Simulation summary

Crystal & Space group & Case & Theory & Remark & V/N [A^3/atom] \\
\hline
BiFe$_2$Sr$_2$AsN & Cm, no. 8 & 1 + 1 superlattice & DFT-LDA & not the ground state; doubtful & 19.0 \\
intermetallic LuHfMnNi$_2$ & Pmmm, no. 47 & 1 + 1 superlattice & PET-OMat-S (machine-learned potential) & - & 16.4 \\
sodium copper manganese telluride (NaCuMnTe$_2$) & P3m1, no. 156 & - & hybrid DFT (HSE06) & - & 26.4 \\
intermetallic PdAl$_2$ & Fm-3m, no. 225 & - & DFT (PBEsol) & - & 17.1 \\
Ni2ZrTi & P-1 & 4 + 4 superlattice & PET-OMat-S (machine-learned potential) & - & 15.3 \\
Co4LiGaGe2 & P4/mmm & 1 + 1 superlattice & WC & - & 11.3 \\
magnesium lead tin sulfide (MgPb$_2$SnS$_4$) & C2/m, no. 12 & - & MACE-MPA-0 (machine-learned potential) & - & 24.3 \\
Ti2Ir2SiGe & Pmn21 & - & DFT (r2SCAN) & - & 14.9 \\